DFT results

ZrMnGe (space group I4/mmm, no. 139) by DFT (r2SCAN) => unit-cell parameter a 3.850 Å, cell length c 14.21 Å, density 6.900 g/cm^3, mean NN distance 2.699 Å, minimum interatomic distance 2.650 Å
PdNiSn$_{4}$ (space group P2$_{1}$/c, no. 14) by DFT (r2SCAN) => unit-cell parameter a 7.016 Å, unit-cell edge length b 7.034 Å, cell length c 5.144 Å, density 8.373 g/cm^3, mean NN distance 2.627 Å, β (conventional cell) 90.65 degrees
Ta$_{8}$Cr (space group I4/mmm, no. 139) by DFT (r2SCAN) => unit-cell parameter a 9.801 Å, cell length c 3.250 Å, density 15.95 g/cm^3, mean NN distance 2.778 Å, minimum interatomic distance 2.740 Å
K3Ag3Sb2 (space group R-3m), Ge substituting for Sb, 1 in 8 by DFT (r2SCAN) => unit-cell parameter a 6.136 Å, cell length c 22.63 Å, average nearest-neighbor distance at the 3-coordinate dopant site 2.596 Å, volume change per atom -1.090 %
SrCaPdGa (space group C2, no. 5), point defect $\mathrm{Ge_{Ga}}$, 1-in-7 replacement by DFT (r2SCAN) => unit-cell parameter a 4.415 Å, unit-cell edge length b 11.36 Å, cell length c 4.399 Å, average nearest-neighbor distance at the 2-coordinate dopant site 2.569 Å, volume change per atom -0.465 %
LaYPd$_{2}$ (space group P4/mmm, no. 123), point defect $\mathrm{Ni_{Pd}}$, 1-in-16 replacement by DFT (r2SCAN) => unit-cell parameter a 3.547 Å, cell length c 7.255 Å, average nearest-neighbor distance at the 13-coordinate dopant site 3.220 Å, volume change per atom -0.579 %
Heusler FeCo$_{2}$Ga, point defect $\mathrm{Rh_{Fe}}$, 1-in-8 replacement by DFT (PBEsol) => unit-cell parameter a 5.652 Å, average nearest-neighbor distance at the 8-coordinate dopant site 2.496 Å, volume change per atom 0.820 %
MgZn$_{4}$O$_{5}$ (space group Immm, no. 71), point defect $\mathrm{Al_{Zn}}$ (site 1 of 2), 1-in-20 replacement by DFT (r2SCAN) => unit-cell parameter a 3.019 Å, unit-cell edge length b 4.252 Å, cell length c 15.09 Å, average nearest-neighbor distance at the 6-coordinate dopant site 1.958 Å, volume change per atom 0.488 %
Hg$_{2}$TeBr$_{3}$ (space group P2$_{1}$/c, no. 14) by r2SCAN+D3(BJ) => unit-cell parameter a 7.559 Å, unit-cell edge length b 10.02 Å, cell length c 11.65 Å, β (conventional cell) 122.2 degrees
ZrTaSe4 (space group P-3m1), Br substituting for Se (next to 3 Ta), 1 in 16 by r2SCAN+D3(BJ) => unit-cell parameter a 3.665 Å, cell length c 12.44 Å, average nearest-neighbor distance at the 3-coordinate dopant site 2.864 Å, volume change per atom 2.054 %
Ba$_{2}$CuO$_{3}$ (space group Immm, no. 71) by DFT (r2SCAN) => unit-cell parameter a 3.801 Å, unit-cell edge length b 4.117 Å, cell length c 13.05 Å
ε-indium(II) selenide, point defect $\mathrm{Pb_{Se}}$ (site 1 of 2), 1-in-16 replacement by r2SCAN+rVV10 => unit-cell parameter a 4.002 Å, cell length c 17.22 Å, average nearest-neighbor distance at the 3-coordinate dopant site 3.036 Å, volume change per atom 1.393 %
CaHfSiO5 (space group C2/c), Lu substituting for Ca, 25% Lu by DFT (r2SCAN) => unit-cell parameter a 6.745 Å, unit-cell edge length b 8.854 Å, cell length c 7.377 Å, average nearest-neighbor distance at the 5-coordinate dopant site 2.320 Å, volume change per atom -0.349 %
Sc$_{2}$MnAgC (space group P4/mmm, no. 123) by DFT (r2SCAN) (remark: not the ground state) => unit-cell parameter a 4.566 Å, cell length c 3.939 Å
TiNi$_{12}$ (space group I4/mmm, no. 139), point defect $\mathrm{Co_{Ni}}$ (12-fold site), 1-in-24 replacement by DFT (r2SCAN) => unit-cell parameter a 7.980 Å, cell length c 4.586 Å, average nearest-neighbor distance at the 12-coordinate dopant site 2.506 Å, volume change per atom 0.181 %
Sc$_{2}$ZnSnN$_{4}$ (space group Pm, no. 6), point defect $\mathrm{Mg_{Zn}}$, 1-in-4 replacement by DFT (r2SCAN) => unit-cell parameter a 5.318 Å, unit-cell edge length b 3.474 Å, cell length c 6.052 Å, average nearest-neighbor distance at the 4-coordinate dopant site 2.113 Å, volume change per atom 0.264 %
Ga4TeSe3 (space group Pmn21), Al substituting for Ga (site 3 of 4), 1 in 16 by r2SCAN+D3(BJ) => unit-cell parameter a 3.840 Å, cell length c 6.633 Å, average nearest-neighbor distance at the 4-coordinate dopant site 2.452 Å, volume change per atom 0.066 %
Cu3Au-type Ni$_{3}$Sn, point defect $\mathrm{Ir_{Ni}}$, 1-in-24 replacement by DFT (r2SCAN) => unit-cell parameter a 3.703 Å, average nearest-neighbor distance at the 12-coordinate dopant site 2.655 Å, volume change per atom 1.242 %
Zr$_{4}$Zn$_{2}$In$_{5}$ (space group P2/m, no. 10) by DFT (r2SCAN) => unit-cell parameter a 7.480 Å, unit-cell edge length b 3.221 Å, cell length c 9.551 Å, β (conventional cell) 94.85 degrees
AlB3PSb2As (space group Pm) by DFT (r2SCAN) => unit-cell parameter a 6.039 Å, unit-cell edge length b 3.638 Å, cell length c 6.448 Å, density 4.792 g/cm^3, mean NN distance 2.154 Å, average distance from As to its 4 nearest neighbors 2.208 Å
niobium(IV) sulfide (NbS$_{2}$), sheet by DFT (PBEsol) => unit-cell parameter a 3.324 Å, vertical height h between the lowest and highest atoms 3.081 Å
Ge2Si (space group C2) by DFT (r2SCAN) => unit-cell parameter a 8.300 Å, unit-cell edge length b 8.239 Å, cell length c 7.012 Å
Ti2In (space group Cmcm), Mg substituting for In, 1 in 12 by DFT (r2SCAN) => unit-cell parameter a 3.129 Å, unit-cell edge length b 14.56 Å, cell length c 4.844 Å, average nearest-neighbor distance at the 12-coordinate dopant site 2.983 Å, volume change per atom 0.010 %
Hf$_{2}$TiCrN$_{4}$ (space group I$\bar{4}$m2, no. 119), point defect $\mathrm{Fe_{Cr}}$, 1-in-4 replacement by DFT (r2SCAN) => unit-cell parameter a 4.408 Å, cell length c 8.748 Å, average nearest-neighbor distance at the 6-coordinate dopant site 2.243 Å, volume change per atom -0.029 %
HfTaSn2S8 (space group C2/m), Bi substituting for Sn, 1 in 4 by r2SCAN+D3(BJ) => unit-cell parameter a 24.40 Å, unit-cell edge length b 3.603 Å, cell length c 6.262 Å, average nearest-neighbor distance at the 6-coordinate dopant site 2.685 Å, volume change per atom 1.901 %
W$_{2}$S$_{3}$Se (space group P3m1, no. 156), point defect $\mathrm{P_{Se}}$, 1-in-4 replacement by r2SCAN+D3(BJ) => unit-cell parameter a 3.206 Å, cell length c 12.36 Å, average nearest-neighbor distance at the 3-coordinate dopant site 2.404 Å, volume change per atom -1.214 %
NpAl$_{4}$ (space group C2/c, no. 15), point defect $\mathrm{Zn_{Al}}$ (12-fold site), 1-in-24 replacement by DFT (PBEsol) (remark: not the ground state) => unit-cell parameter a 7.476 Å, unit-cell edge length b 13.70 Å, cell length c 4.399 Å, average nearest-neighbor distance at the 12-coordinate dopant site 2.998 Å, volume change per atom -0.083 %
CaPtAl$_{2}$ (space group R3m, no. 160) by DFT (r2SCAN) => unit-cell parameter a 4.329 Å, cell length c 15.86 Å, density 5.597 g/cm^3, mean NN distance 2.647 Å, minimum interatomic distance 2.517 Å
TiNbAlN (space group P$\bar{6}$m2, no. 187) by DFT (r2SCAN) => unit-cell parameter a 3.002 Å, cell length c 13.91 Å, density 5.562 g/cm^3, mean NN distance 2.289 Å, minimum interatomic distance 2.062 Å
Ga$_{3}$Al$_{5}$P$_{7}$As (space group R3m, no. 160) by DFT (r2SCAN) => unit-cell parameter a 3.885 Å, cell length c 76.13 Å
Mg3Zn3S4Te2 (space group P3m1) by DFT (r2SCAN) => unit-cell parameter a 4.061 Å, cell length c 20.30 Å
Ti$_{2}$FeAl$_{3}$ (space group P6$_{3}$/mmc, no. 194), point defect $\mathrm{Mn_{Fe}}$, Mn doping level: 25% by DFT (PBEsol) (remark: doubtful) => unit-cell parameter a 5.040 Å, cell length c 7.961 Å, average nearest-neighbor distance at the 6-coordinate dopant site 2.493 Å, volume change per atom 0.653 %